First-principles data

[PBE] ordered Hf0.75Zr0.25O2 (space group Amm2), neutral vacant O site (site 5 of 6), 24-atom cell: maximum displacement of a host atom from its unrelaxed position = 0.083 Å
[PBE] ordered In0.75Al0.25N (space group Pm), neutral vacant N site (site 3 of 4), 32-atom cell: maximum displacement of a host atom from its unrelaxed position = 0.343 Å
[PBEsol] KBe2BO3F2 (space group R32), neutral Li interstitial defect, 36-atom cell: maximum displacement of a host atom from its unrelaxed position = 0.699 Å
[PBEsol] GaAl5P2Sb4 (space group Cm), neutral native Ga interstitial, 36-atom cell: maximum displacement of a host atom from its unrelaxed position = 0.146 Å
[PBE] Ga2AlP3 (space group P3m1), neutral F interstitial defect, 24-atom cell: maximum displacement of a host atom from its unrelaxed position = 0.185 Å
[r²SCAN] MgZn5O6 (space group P3m1), neutral native O interstitial, 36-atom cell: maximum displacement of a host atom from its unrelaxed position = 0.816 Å
[PBE] ordered InP0.25As0.75 (space group Cmm2), neutral native In interstitial, 32-atom cell: maximum displacement of a host atom from its unrelaxed position = 0.363 Å
[PBEsol] MgZnO2 (space group Cmmm), neutral Mg interstitial, 32-atom cell: maximum displacement of a host atom from its unrelaxed position = 1.241 Å